Simulation summary

pristine W(110), reaction Hf(MeCp)2Me2 → C14H19Hf* + H* (by C-H scission; Hf(MeCp)2Me2 = dimethylbis(methylcyclopentadienyl)hafnium) at a full inhibitor layer of (dimethylamino)trimethylsilane (bound by SiMe3(NMe2) → SiC5H14N* + ½ H2; 2.0 per nm²), less one molecule per cell,, 1.48 nm² cell by r2SCAN+rVV10 (remark: other bonds change too) → reacting C-H distance at the transition state 1.42 Å, reacting H-W distance at the transition state 1.83 Å, reacting C-W distance at the transition state 2.32 Å